{"formula": "Si(100)-(2×1), with one H on each dimer atom", "case": "etch step (*Si)2(*SiH)SnF + HF(g) + H2O(g) → (*Si)(*SiH)SnF2 + *SiH + H2O(g) (HF breaking the Sn-Si back bond, with H2O as the proton's relay; Sn in place of the reacting Si atom), 1.18 nm² cell", "xc": "transition-state theory on rev-vdW-DF2//r²SCAN+rVV10", "remark": "r2SCAN+rVV10 missed its lab check on barriers", "log10 k (k in s⁻¹) at 25 °C, starting from the adsorbed state": -11.2, "log10 k (k in s⁻¹) at 250 °C, starting from the adsorbed state": -1.3, "log10 k (k in s⁻¹) at 600 °C, starting from the adsorbed state": 4.0}